| compound | space group | case | theory | remark | slope of the migration barrier with tensile biaxial strain in the (001) plane [meV/%] | slope of the migration barrier with tensile strain under uniaxial stress along [100] (minimum over orientations) [meV/%] | slope of the migration barrier with tensile strain under uniaxial stress along [100] (maximum over orientations) [meV/%] |
|---|---|---|---|---|---|---|---|
| 4H-SiC | P63mc | Mn migration by the interstitial mechanism, path: the lowest for long-range travel within one plane, charge +2 | HSE06 hybrid DFT | the supercell may bias an open shell's anisotropy; not checked against measurements | 84 | 18 | 58 |